formula  case  method  surface energy [J/m²]
L21 GaTaNi2(211) surface  spin polarisation off  r²SCAN  2.3